DFT results

hexagonal ordered Ge1.5Si1.5N4 (P-6), Vac_N^0 defect (next to 3 Si), simulation box of 28 atoms / PBE / net spin magnetisation per cell 1 μB / largest atomic spin magnetic moment 0.048 μB
rhombohedral ordered AlP0.6As0.4 (R3m), Sn_As defect (site 1 of 2), site fraction 1/8 / PBE (remark: doubtful: the moment doesn't fit the electron count, so bands are partly filled on this k-mesh) / net spin magnetisation per cell 0.556 μB / largest atomic spin magnetic moment 0.075 μB